DFT results

compound, case, functional, remark, result
amorphous HfO2 with 6.7 OH per nm², "reaction O-[C4H12NSi]* + Hf(NMe2)4 → O-Hf(NMe2)3* + [C4H12NSi]NMe2 (Hf(NMe2)4 = tetrakis(dimethylamido)hafnium) at a full inhibitor layer of bis(dimethylamino)dimethylsilane (bound by SiMe2(NMe2)2 + H* → SiC4H12N* + C2H7N; 1.7 per nm²), 1.19 nm² cell, gas at 10 Pa", transition-state theory on rev-vdW-DF2//r2SCAN+rVV10, not checked against measurements; a higher saddle may lie on the way; an unconfirmed saddle; one patch of a glass that a learned potential made; other bonds change too; with estimated vibrations, "log10 of the first-order rate constant for reaction of the adsorbed species, in s⁻¹, at 250 °C -8.6"
amorphous Al2O3 with 7.2 OH per nm², "reaction O-H* + MoCl5 → O-MoCl4* + HCl at a full inhibitor layer of octylphosphonic acid (bound by OctPO3H2 → OctPO3H2*; 4.5 per nm²), 1.11 nm² cell, gas at 10 Pa", transition-state theory on optB88-vdW//r2SCAN+rVV10, "not checked against measurements; from a constrained structure, not a true saddle; one patch of a glass that a learned potential made; the reference layer relaxed to a lower form; the slab has a lower form; with estimated vibrations", "log10 of the first-order rate constant for reaction of the adsorbed species, in s⁻¹, at 400 °C -28.5"
amorphous Si3N4 with 4.3×10¹⁴ cm⁻² NH2 and 4.3×10¹⁴ cm⁻² NH, "reaction N-H* + MoCp2H2 → N-MoH(C5H5)2* + H2 (MoCp2H2 = bis(cyclopentadienyl)dihydridomolybdenum) at a full inhibitor layer of acetic acid (bound by AcOH + NH2* → C2H3O2* + NH3; 4.3 per nm²), less one molecule per cell,, at a gas pressure of 10 Pa, in a 1.16 nm² simulation cell", transition-state theory on rev-vdW-DF2//r2SCAN+rVV10, "not checked against measurements; a structure isn't fully relaxed; from a constrained structure, not a true saddle; its edge-sharing tetrahedra may be unusually reactive; one patch of a glass that a learned potential made; the slab has a lower form; with estimated vibrations", "log10 of the first-order rate constant for reaction of the adsorbed species, in s⁻¹, at 250 °C -19.5"
bare Ru(0001), "reaction [C4H10Si]* + Ru(tmm)(CO)3 → [C4H10Si]Ru(tmm)(CO)2* + CO (Ru(tmm)(CO)3 = tricarbonyl(trimethylenemethane)ruthenium) at a full inhibitor layer of butylsilane (bound by SiH3(nBu) → SiC4H10* + H2; 6.3 per nm²), 1.57 nm² cell, gas at 10 Pa", transition-state theory on rev-vdW-DF2//r2SCAN+rVV10, "not checked against measurements; from a constrained structure, not a true saddle; the reference layer relaxed to a lower form; with estimated vibrations", "log10 of the first-order rate constant for reaction of the adsorbed species, in s⁻¹, at 250 °C -78.1"
bare W(110), "reaction Al(iBu)3 → Al(iBu)2* + iBu* (Al(iBu)3 = triisobutylaluminium) at a full inhibitor layer of aniline (bound by aniline → C6H6N* + ½ H2; 2.7 per nm²), 1.48 nm² cell, gas at 10 Pa", transition-state theory on rev-vdW-DF2//r2SCAN+rVV10, not checked against measurements; an unconfirmed saddle; with estimated vibrations, "log10 of the first-order rate constant for reaction of the adsorbed species, in s⁻¹, at 250 °C -16.3"
amorphous TiO2 surface with an OH density of 4.1 nm⁻² and chemisorbed O-Mo(PhEt)(PhEt·H)* formed when Mo(PhEt)2 reacts at O-H* with H transferred to one ethylbenzene ligand, "reaction Mo(PhEt)(PhEt·H)* + H2 → MoH(PhEt)(PhEt·H)* + H* (with that H on an atom that held the fragment), at a gas pressure of 10 Pa, in a 1.46 nm² simulation cell", transition-state theory on optB88-vdW//r2SCAN+rVV10, not checked against measurements; a lower path may exist; one patch of a glass that a learned potential made; the precursor's own reaction is doubtful; with estimated vibrations, "log10 of the first-order rate constant for reaction of the adsorbed species, in s⁻¹, at 250 °C -1.9"
clean Cu(111) surface, "reaction [C6H5N]H* + HfCp(OMe)3 → [C6H5N]Hf(C5H5)(OMe)2* + MeOH (HfCp(OMe)3 = (cyclopentadienyl)trimethoxohafnium) at a full inhibitor layer of aniline (bound by aniline → C6H6N* + ½ H2; 5.4 per nm²), less one molecule per cell,, at a gas pressure of 10 Pa, in a 1.48 nm² simulation cell", transition-state theory on rev-vdW-DF2//r2SCAN+rVV10, not checked against measurements; with estimated vibrations, "log10 of the first-order rate constant for reaction of the adsorbed species, in s⁻¹, at 250 °C -15.9"
"SiO2 (amorphous, dried, strained exposed Si, 1.4 free OH/nm²)", "reaction HfCl4 → HfCl3* + Cl* at a full inhibitor layer of (dimethylamino)trimethylsilane (bound by SiMe3(NMe2) → SiC3H9* + C2H6N*; 0.7 per nm²), at a gas pressure of 10 Pa, in a 1.45 nm² simulation cell", transition-state theory on optB88-vdW//r2SCAN+rVV10, not checked against measurements; one patch of a glass that a learned potential made; the slab has a lower form; with estimated vibrations, "log10 of the first-order rate constant for reaction of the adsorbed species, in s⁻¹, at 250 °C 4.8"
clean Mo(110) surface, "reaction Ru(tmm)(CO)3 → C7H5O3Ru* + H* (by C-H scission; Ru(tmm)(CO)3 = tricarbonyl(trimethylenemethane)ruthenium) at a full inhibitor layer of ethanol (bound by EtOH → C2H5O* + ½ H2; 5.9 per nm²), less one molecule per cell,, at a gas pressure of 10 Pa, in a 1.54 nm² simulation cell", transition-state theory on optB88-vdW//r2SCAN+rVV10, "not checked against measurements; a lower path may exist; from a constrained structure, not a true saddle; the inhibitors move aside, over an unknown barrier; the reference layer relaxed to a lower form; the top may be a constrained point on the way into the layer; with estimated vibrations", "log10 of the first-order rate constant for reaction of the adsorbed species, in s⁻¹, at 250 °C 3.3"
bare C54-phase TiSi2(001), "reaction [C4H9S]* + Hf(NMe2)4 → NMe2* + [C4H9S]Hf(NMe2)3 (Hf(NMe2)4 = tetrakis(dimethylamido)hafnium) at a full inhibitor layer of butanethiol (bound by BuSH → C4H9S* + H*; 5.1 per nm²), less one molecule per cell,, at a gas pressure of 10 Pa, in a 1.57 nm² simulation cell", transition-state theory on rev-vdW-DF2//r2SCAN+rVV10, "not checked against measurements; from a constrained structure, not a true saddle; the slab has a lower form; the true top may be higher; with estimated vibrations", "log10 of the first-order rate constant for reaction of the adsorbed species, in s⁻¹, at 250 °C -14.6; base-10 logarithm of the reactive sticking coefficient, 250 °C -28.2"
"Si(100)-(2×1):NH2,H (one pair per dimer, NH2 confined to one side of the dimer row)", "reaction N-H* + MoCl5 → N-MoCl4* + HCl at a full inhibitor layer of butanethiol (bound by BuSH + NH2* → C4H9S* + NH3; 3.4 per nm²), less one molecule per cell,, at a gas pressure of 10 Pa, in a 1.18 nm² simulation cell", transition-state theory on HSE06-D3(BJ)//r2SCAN+rVV10, "not checked against measurements; from a constrained structure, not a true saddle; the products lie above the transition state; with estimated vibrations", "log10 of the first-order rate constant for reaction of the adsorbed species, in s⁻¹, at 400 °C 7.7"
bare TiN(100) slab, "reaction [C3H4F3S]* + Ru(tmm)(CO)3 → [C3H4F3S]Ru(tmm)(CO)2* + CO (Ru(tmm)(CO)3 = tricarbonyl(trimethylenemethane)ruthenium) at a full inhibitor layer of CF3C2H4SH (bound by CF3C2H4SH → C3H4SF3* + ½ H2; 5.6 per nm²), less one molecule per cell,, at a gas pressure of 10 Pa, in a 1.78 nm² simulation cell", transition-state theory on optB88-vdW//r2SCAN+rVV10, "not checked against measurements; from a constrained structure, not a true saddle; its electronic state is in doubt; with estimated vibrations", "log10 of the first-order rate constant for reaction of the adsorbed species, in s⁻¹, at 250 °C -33.3"
"Mo native oxide, modeled as a-MoO3 with 4.1 OH/nm²", "reaction Ru(tmm)(CO)3 → Ru(tmm)(CO)2* + CO (Ru(tmm)(CO)3 = tricarbonyl(trimethylenemethane)ruthenium) at a full inhibitor layer of pyridine (bound by pyridine → C5H4N* + H*; 2.0 per nm²), less one molecule per cell,, at a gas pressure of 10 Pa, in a 1.46 nm² simulation cell", transition-state theory on optB88-vdW//r2SCAN+rVV10, "not checked against measurements; from a constrained structure, not a true saddle; one patch of a glass that a learned potential made; with estimated vibrations", "log10 of the first-order rate constant for reaction of the adsorbed species, in s⁻¹, at 250 °C -2.3"
bare NiAl(110), "reaction MoOCl4 → MoOCl3* + Cl*, 0.92 nm² cell, gas at 10 Pa", transition-state theory on optB88-vdW//r2SCAN+rVV10, r2SCAN+rVV10 missed its lab check on sticking probabilities, "log10 of the first-order rate constant for reaction of the adsorbed species, in s⁻¹, at 250 °C 11.6"